chromium (Im-3m, cubic) was studied in DFT (PBEsol), where its electronic density of states near the Fermi level (within about 0.2 eV) equals 0.677 states/eV per atom and its average v_F equals 5.418 10⁵ m/s.
the (10-10) L11 PtCu surface (R-3m, rhombohedral) (6.3 Å slab) was studied in DFT (PBE), where its electronic density of states near the Fermi level (within about 0.2 eV) equals 0.834 states/eV per atom.
Within DFT (PBEsol), a (110)-cut slab of niobium (thickness ≈ 12 Å, Mn substituted for the outermost Nb) is found to have an electronic density of states near the Fermi level (within about 0.2 eV) of 1.226 states/eV per atom, a DOS spin polarization near E_F of -20.24 % and a maximum spin magnetic moment on a single atom of 3.478 Bohr magnetons.
A free-standing 2D crystal of ZrTiSe2Te2 (Pm, monoclinic) (layer count 3) was studied in DFT (r2SCAN) (remark: doubtful), where its electronic density of states near the Fermi level (within about 0.2 eV) equals 0.245 states/eV per atom.